Calculated properties

Task: estimate the r2SCAN result for SrZrSe3 [Pnma].
Answer: phonon thermal conductivity κph in the direction where it is highest, from the Boltzmann equation with r2SCAN at 300 K 2.48 W m-1 K-1

Task: estimate the r2SCAN+rVV10 result for Cs2Ga6Ge3Te14 [P-3m1].
Answer: phonon thermal conductivity κph in the direction where it is highest, from the Boltzmann equation with r2SCAN at 300 K 0.62 W m-1 K-1

Q: What does r2SCAN give for Zn3Ga2O6 [R3m]?
A: The phonon thermal conductivity κph in the direction where it is highest, from the Boltzmann equation with r2SCAN at 300 K is 10.95 W m-1 K-1.

Q: What does r2SCAN+rVV10 give for AgBe2GaTe4 [I-42m]?
A: The phonon thermal conductivity κph in the direction where it is highest, from the Boltzmann equation with r2SCAN at 300 K is 7.60 W m-1 K-1.

Q: What does r2SCAN give for kyawthuite (BiSbO4) [C2/c]?
A: The phonon thermal conductivity κph in the direction where it is highest, from the Boltzmann equation with r2SCAN at 300 K is 10.79 W m-1 K-1.

Q: What does r2SCAN give for Cd2ZnS3 [Imm2]?
A: The phonon thermal conductivity κph in the direction where it is highest, from the Boltzmann equation with r2SCAN at 300 K is 10.99 W m-1 K-1.

Q: What does r2SCAN+rVV10 give for InGeSe [R-3m]?
A: The phonon thermal conductivity κph in the direction where it is highest, from the Boltzmann equation with r2SCAN at 300 K is 16.22 W m-1 K-1.

Q: What does r2SCAN+rVV10 give for HgZnS2 [P-4m2]?
A: The phonon thermal conductivity κph in the direction where it is highest, from the Boltzmann equation with r2SCAN at 300 K is 2.72 W m-1 K-1.

Q: What does r2SCAN give for NaBe4P3 [R-3m] (temperature: 300)?
A: The phonon thermal conductivity κph in the direction where it is highest, from the Boltzmann equation with r2SCAN at 300 K is 8.61 W m-1 K-1, the direction-averaged phonon thermal conductivity of the isotopically pure crystal at 300 K from the Boltzmann transport equation with r2SCAN is 6.74 W m-1 K-1, the r2SCAN BTE 4ph share of heat-carrying phonon scattering at T = 300 K is 18.7 %, the cutoff MFP giving half of the total lattice thermal conductivity at 300 K by the BTE with the r2SCAN meta-GGA is 15.1 nm, the lattice thermal conductivity along the a axis at 300 K from the Boltzmann transport equation with r2SCAN is 8.61 W m-1 K-1 and the component of the lattice thermal conductivity tensor along b at 300 K (DFT-r2SCAN, BTE) is 8.61 W m-1 K-1.

Q: What does r2SCAN give for Pb3O4 [Pbam]?
A: The phonon thermal conductivity κph in the direction where it is highest, from the Boltzmann equation with r2SCAN at 300 K is 2.99 W m-1 K-1.

Task: estimate the r2SCAN result for ZnGeF6 [R-3].
Answer: phonon thermal conductivity κph in the direction where it is highest, from the Boltzmann equation with r2SCAN at 300 K 7.05 W m-1 K-1

Q: What does r2SCAN give for Th2N2S [P-3m1]?
A: The phonon thermal conductivity κph in the direction where it is highest, from the Boltzmann equation with r2SCAN at 300 K is 20.27 W m-1 K-1.

Task: estimate the r2SCAN+rVV10 result for Cd2ZnSe2S [Cmc21].
Answer: phonon thermal conductivity κph in the direction where it is highest, from the Boltzmann equation with r2SCAN at 300 K 5.18 W m-1 K-1

Q: What does r2SCAN+rVV10 give for Cd5TeS4 [I-4] (temperature: 300)?
A: The phonon thermal conductivity κph in the direction where it is highest, from the Boltzmann equation with r2SCAN at 300 K is 5.16 W m-1 K-1, the direction-averaged phonon thermal conductivity of the isotopically pure crystal at 300 K from the Boltzmann transport equation with r2SCAN is 4.94 W m-1 K-1, the r2SCAN BTE 4ph share of heat-carrying phonon scattering at T = 300 K is 22.6 %, the cutoff MFP giving half of the total lattice thermal conductivity at 300 K by the BTE with the r2SCAN meta-GGA is 143.6 nm, the lattice thermal conductivity along the a axis at 300 K from the Boltzmann transport equation with r2SCAN is 5.16 W m-1 K-1 and the component of the lattice thermal conductivity tensor along b at 300 K (DFT-r2SCAN, BTE) is 5.16 W m-1 K-1.

Task: estimate the r2SCAN+rVV10 result for KPt2Se3 [R-3m].
Answer: phonon thermal conductivity κph in the direction where it is highest, from the Boltzmann equation with r2SCAN at 300 K 4.97 W m-1 K-1

Q: What does r2SCAN give for CsGaS2-mC16 [C2/c]?
A: The phonon thermal conductivity κph in the direction where it is highest, from the Boltzmann equation with r2SCAN at 300 K is 3.55 W m-1 K-1.

Q: What does r2SCAN give for SrO3 [Aea2]?
A: The phonon thermal conductivity κph in the direction where it is highest, from the Boltzmann equation with r2SCAN at 300 K is 2.64 W m-1 K-1.

Task: estimate the r2SCAN result for InAl2P3 [Cmc21] (temperature: 300).
Answer: phonon thermal conductivity κph in the direction where it is highest, from the Boltzmann equation with r2SCAN at 300 K 28.72 W m-1 K-1, direction-averaged phonon thermal conductivity of the isotopically pure crystal at 300 K from the Boltzmann transport equation with r2SCAN 27.38 W m-1 K-1, r2SCAN BTE 4ph share of heat-carrying phonon scattering at T = 300 K 6.0 %, cutoff MFP giving half of the total lattice thermal conductivity at 300 K by the BTE with the r2SCAN meta-GGA 680.9 nm, lattice thermal conductivity along the a axis at 300 K from the Boltzmann transport equation with r2SCAN 26.21 W m-1 K-1 and component of the lattice thermal conductivity tensor along b at 300 K (DFT-r2SCAN, BTE) 27.05 W m-1 K-1

Q: What does r2SCAN give for PbGe2O6 [P-31m]?
A: The phonon thermal conductivity κph in the direction where it is highest, from the Boltzmann equation with r2SCAN at 300 K is 19.41 W m-1 K-1.

Q: What does r2SCAN+rVV10 give for InAsSe [Pnma]?
A: The phonon thermal conductivity κph in the direction where it is highest, from the Boltzmann equation with r2SCAN at 300 K is 10.93 W m-1 K-1 and the increase in lattice thermal conductivity on isotopic purification at 300 K (dispersion-corrected r2SCAN) is 0.72 %.

Q: What does r2SCAN+rVV10 give for MgInAlS4 [I-4]?
A: The phonon thermal conductivity κph in the direction where it is highest, from the Boltzmann equation with r2SCAN at 300 K is 8.80 W m-1 K-1.

Task: estimate the r2SCAN+rVV10 result for stannite Cu2BeSnS4.
Answer: phonon thermal conductivity κph in the direction where it is highest, from the Boltzmann equation with r2SCAN at 300 K 8.04 W m-1 K-1

Task: estimate the r2SCAN+rVV10 result for AgCdAlTe3 [I-42d] (temperature: 300).
Answer: phonon thermal conductivity κph in the direction where it is highest, from the Boltzmann equation with r2SCAN at 300 K 1.70 W m-1 K-1, direction-averaged phonon thermal conductivity of the isotopically pure crystal at 300 K from the Boltzmann transport equation with r2SCAN 1.62 W m-1 K-1, r2SCAN BTE 4ph share of heat-carrying phonon scattering at T = 300 K 21.4 %, cutoff MFP giving half of the total lattice thermal conductivity at 300 K by the BTE with the r2SCAN meta-GGA 101.8 nm, lattice thermal conductivity along the a axis at 300 K from the Boltzmann transport equation with r2SCAN 1.70 W m-1 K-1 and component of the lattice thermal conductivity tensor along b at 300 K (DFT-r2SCAN, BTE) 1.70 W m-1 K-1

Task: estimate the r2SCAN+rVV10 result for Er2CTe [R-3m] (temperature: 300) (remark: without scattering by electrons; metallic, and in good metals electrons carry most of the heat; the lattice part leaves out scattering by electrons, so may be too high).
Answer: phonon thermal conductivity κph in the direction where it is highest, from the Boltzmann equation with r2SCAN at 300 K 8.38 W m-1 K-1, direction-averaged phonon thermal conductivity of the isotopically pure crystal at 300 K from the Boltzmann transport equation with r2SCAN 8.54 W m-1 K-1, lattice thermal conductivity along the a axis at 300 K from the Boltzmann transport equation with r2SCAN 8.00 W m-1 K-1, component of the lattice thermal conductivity tensor along b at 300 K (DFT-r2SCAN, BTE) 8.00 W m-1 K-1 and κL,c(300 K) from DFT (r2SCAN) + phonon BTE 8.38 W m-1 K-1